Calculated properties

With r2SCAN+rVV10, we obtain for the band of the symmetric N-C stretch of CH3 bonded to N (2 modes per cell) at the reacting site after the step Si-H* + HfCp(NMe2)3 → Si-Hf(C5H5)(NMe2)2* + HNMe2 on H-terminated Si(100)-(2×1) (one H per dimer atom) (slab model with a cell area of 1.2 nm²) (remark: the product may have lower forms) a bond length averaged over the stretching bonds of 1.452 Å, a Cartesian harmonic force constant k coupling the two atoms along their bond of 19.6 eV/Å² and a band composition (share of the assigned motion) of 78 %.

With r2SCAN, we obtain for a Zn atom (bonded to 4 O; 3.75 Å from the defect) at an O vacancy (charge 0; the missing O was bonded to 3 In; nearest metals In at 1.3 Å, In at 1.7 Å, In at 3.4 Å, Zn at 3.5 Å and In at 3.5 Å) in amorphous indium-zinc oxide (2:1 In:Zn) (remark: not checked against measurements; a learned potential made the glass; the structure isn't a minimum in HSE06; it may ionize in a larger cell; includes a lasting rearrangement of the glass; with the core hole its sign may differ) a ΔEB(Zn 1s, initial state) with respect to the pristine-film Zn average of -0.06 eV and a ΔEB(Zn 1s, initial state) with respect to the same site in the defect-free cell of -0.04 eV.

With r2SCAN+rVV10, we obtain for the reaction Al* + 3 F* + Hacnac(g) → Al vacancy + AlF2(acnac)(g) + HF(g) (acnac = 4-iminopent-2-en-2-olate) at a top Al atom (originally bonded to 3 F and 3 O) on fluorinated (0001)-oriented alpha-phase Al2O3, fluorine areal density 10.2×10¹⁴ cm⁻² (surface: rebuilt, cell area: 1.37 nm²) (remark: this method missed its lab check on which materials etch; the surface has many rebuilt forms, and lower ones may exist) a ΔE_rxn per atom removed (overall reaction) of 3.72 eV.

With HISS, we obtain for an O vacancy near the interface of Hf0.5Zr0.5O2/SiO2 on Si(001) (2.1 Å into the amorphous SiO2 from interface 2, the first interface of SiO2 with Hf0.5Zr0.5O2, at a site bonded to 2 Si, Fermi level at the VBM of Si, against O2 molecules) (remark: one site in one model; includes a wider rearrangement of the stack; not checked against measurements) a formation energy of the defect with charge q = +2 of 5.37 eV.

With r2SCAN, we obtain for Si on In's site next to interstitial O in bixbyite In2O3 (space group Ia-3) (charge -1, C1 symmetry, local vibrational mode: the highest of 6 found about its light atoms, mainly a stretch of Si-O) (remark: further local modes may be missing) a fraction of the mode's kinetic energy localized on the defect's O atom of 0.70, a fraction of the mode's kinetic energy localized on the defect's Si atom of 0.23, a squared amplitude of the normalised mass-weighted eigenvector on one O atom at a distance of 1.66 Å from the defect Si of 0.03 and a displacement angle θ relative to ⟨110⟩ (defect O) of 18 deg.

With rev-vdW-DF2, we obtain for HCOOH(a) → HCO(a) + OH(a) on Ir(211) precovered with 9.1 × 10¹⁴ CO/cm² (periodic surface cell of 1.09 square nanometres) (remark: this method missed its lab check on clean surfaces' barriers) an ETS − EIS, with the adsorbed reactant as initial state of 1.20 eV, an Ea of the reverse step, with the products adsorbed apart as the reference of 0.68 eV, a TS energy vs. gas-phase reactant of 0.61 eV and a ΔEa,app (covered − clean), with gas-phase reference states of 1.24 eV.

Calculations on breaking of the Y-O bond of Y(OH)2(H2O)-OSi(OH)3 by water in aqueous solution (a model cluster for yttrium silicate) (3 extra explicit H2O, pure water, hydrolysis reaction) with r2SCAN-D4/SMD//B3LYP-D4 (remark: this method missed its lab check; the change with temperature is unreliable; the metal has fewer neighbors than in many solids, so may react far more easily than its film; the metal may hold too few waters; ωB97M-V's barriers on metals are below measured ones; forms with a further bridge, which can be much lower, were left out) yield a log10(k_Eyring/s⁻¹) per bond at 80 °C in pure water of 8.9 and a log10(k_Eyring/s⁻¹) per bond at 160 °C in pure water of 9.6.

With ωB97M-V//r2SCAN+rVV10, we obtain for the etch step *Ga + *OH + HF(g) + HF(g) → *Ga-F + HF(g) + H2O(g) (HF turning OH into H2O, with a second HF as the proton's relay) on GaN(0001) (0.75 ML OH + 0.25 ML H2O, occupying all Ga top sites) (in-plane supercell area: 1.05 nm2) (remark: not checked against measurements; a higher saddle may lie on the way; the polar slab has an unscreened field; the saddle covers only a later part of the step; the saddle may be that of another motion; the surface is metastable, as it has a lower form) a barrier height above an intermediate of 0.38 eV, an apparent activation barrier relative to the separated reactants of -0.93 eV and an overall barrier including desorption (largest rise from any state to a later one) of 1.12 eV.